DFT results

Within rev-vdW-DF2, TiSnPtS6 (P3m1) (-1.6% biaxial strain in the (0001) plane) (remark: doubtful: the gap is so narrow that the bands may be inverted) is found to have an electron effective mass of 0.76 electron masses. Within PBEsol, cubic calcium metasilicate perovskite is found to have an electron effective mass of 0.38 electron masses. Within r2SCAN, YTaN₂O (Pmc2₁) (remark: doubtful) is found to have an electron effective mass of 1.05 electron masses. La₂YIn₃S₆ (C2/m) (+1.5% biaxial strain in the (010) plane) was studied in HSE06 (remark: doubtful), where its electron effective mass equals 1.65 electron masses. Within GLLB-SC, C4Cl4S3 (P-1) is found to have an electron effective mass of 2.44 electron masses. Rb₂TiWN₄ (I4̄) (-1% biaxial strain in the (001) plane) was studied in HSE06, where its electron effective mass equals 0.56 electron masses. C₂₀H₁₄S₂ (P2₁/c) was studied in TASK, where its electron effective mass equals 3.73 electron masses. CdPb₄SeTe₄ (Imm2) was studied in SG4 (remark: doubtful), where its electron effective mass equals 0.21 electron masses. BaBiAsO₆ (P312) was studied in PBEsol, where its electron effective mass equals 0.47 electron masses. Within LMBJ, Mg₂HgSe₂Te (Cmc2₁) is found to have an electron effective mass of 0.25 electron masses. Within HSE06, Li₃AgI₄ (Amm2) is found to have an electron effective mass of 0.30 electron masses. Within rVV10, C₄H₆N₄O₃Se₂ (P1̄) is found to have an electron effective mass of 2.53 electron masses. NiAs-type magnesium telluride (-1% uniaxial strain along [11-20]) was studied in MN12-L, where its electron effective mass equals 0.33 electron masses. Within r2SCAN-L, AlO (aluminum monoxide) (Imm2) (remark: doubtful) is found to have an electron effective mass of 0.76 electron masses. N₃Cl (chlorine azide) (Cmc2₁) (at 2 GPa) was studied in r2SCAN+D3(BJ), where its electron effective mass equals 1.27 electron masses. Within HSE06+D3(BJ), GeH₃BCl₅PSi (P2₁/m) (at 1 GPa) is found to have an electron effective mass of 1.74 electron masses. Within r2SCAN+D3(BJ), XeC₂O₄F₂ (C2/m) is found to have an electron effective mass of 2.09 electron masses. Within r2SCAN+D3(BJ), IrAsO₂F₆ (Cmmm) is found to have an electron effective mass of 2.19 electron masses. Within GLLB-SC, β-acetonitrile (C₂H₃N) is found to have an electron effective mass of 1.60 electron masses. Within PBEsol, MgB₄ (magnesium tetraboride) (Pnma) is found to have an electron effective mass of 0.45 electron masses. Within LDA, Na₂InBiI₆ (R3) (-0.5% biaxial strain in the (0001) plane) (remark: doubtful) is found to have an electron effective mass of 0.58 electron masses. Within r2SCAN+D3(BJ), C₁₄H₂₄Ge₂ (C2/m) (remark: doubtful) is found to have an electron effective mass of 2.31 electron masses. Within HSE06, NaMg₂AlSeS₃ (Cm) is found to have an electron effective mass of 0.27 electron masses. Within PBEsol, PbZnSSe (P63mc) is found to have an electron effective mass of 0.40 electron masses. Within PBEsol, BeSe (beryllium selenide) (P6₃/mmc) is found to have an electron effective mass of 0.41 electron masses. Within PBEsol, K3InH2F4 (C2/m) is found to have an electron effective mass of 1.42 electron masses. CBr₄N₂S₃ (Pna2₁) (at 2 GPa) was studied in LDA, where its electron effective mass equals 3.59 electron masses. Se₂S (P2₁) (-3.6% biaxial strain in the (001) plane) was studied in rev-vdW-DF2 (remark: doubtful: it relaxed to a cell whose proportions differ from the given one's by over 8%), where its electron effective mass equals 0.31 electron masses. Within rVV10, ZrSHCl (R3m) is found to have an electron effective mass of 0.97 electron masses. Within r2SCAN, HgBe₆Te₇ (I4̄m2) is found to have an electron effective mass of 2.53 electron masses. Ti2SiGeO8 (I-4m2) was studied in LDA (remark: doubtful), where its electron effective mass equals 3.10 electron masses. C₄H₁₂Ag₂N₄O₈Pt (P2₁/c) (at 1 GPa) was studied in r2SCAN+D3(BJ), where its electron effective mass equals 1.99 electron masses.